DFT results

HSE06 hybrid DFT run on ZnSi₀.₃₇₅Sn₀.₆₂₅P₂ in I4̄2d, random solid solution finished: calculated VBM–CBM gap = 1.9 eV
r2SCAN with HSE06 band edges run on ordered AlSb₀.₁₂₅As₀.₈₇₅ in F4̄3m, chromium at the aluminum position, atomic position 16e: 0.13, 0.13, 0.13 finished: zero-phonon line energy E_ZPL for capture of a hole by the defect with charge -1 = 1.22 eV, dFC (hole capture, initial charge state -1) = 0.14 eV, avg. phonon energy (h⁺ capture at q = -1) = 33 meV, Huang–Rhys factor S (lower bound, hole capture, q = -1) = 4.1, classical activation energy for non-radiative capture of a hole by the defect with charge -1 = 2.15 eV, peak photon energy emitted if hole capture by the -1 charge state is radiative = 1.08 eV